Simulation summary

## magnesium aluminium oxide spinel, point defect Si_O
r2SCAN results
remark: the spin is unsure; this charge state isn't settled
Si site-projected magnetic moment inside the PAW augmentation sphere, defect charge +5: 0.10 Bohr magnetons
Si site-projected magnetic moment inside the PAW augmentation sphere, defect charge +1: 0.80 Bohr magnetons
Si site-projected magnetic moment inside the PAW augmentation sphere, defect charge 0: 0.48 Bohr magnetons
Si site-projected magnetic moment inside the PAW augmentation sphere, defect charge -1: 0.23 Bohr magnetons